DFT results

formula & system & functional & remark & quadrupole coupling C_Q of ¹⁷O [MHz] \\
\hline
amorphous gallium-zinc oxide (1:1 Ga:Zn) & O atom (bonded to 3 Ga at 1.90 to 1.95 Å), quenched structure 2, no defects & LAK on r2SCAN geometries & such values missed their lab check; a learned potential made the glass & 5.67 \\
amorphous In-Ga oxide (In:Ga = 1:5) & O atom (bonded to 1 In and 3 Ga; to 1 In and 2 Ga without the defect; 3.02 Å from the defect) at an O vacancy (charge 0; the missing O was bonded to 3 Ga; nearest metals Ga at 1.5 Å, Ga at 1.8 Å, Ga at 2.1 Å, Ga at 3.2 Å and Ga at 3.5 Å) & HSE06 on r2SCAN geometries & such values missed their lab check; a learned potential made the glass & -4.11 \\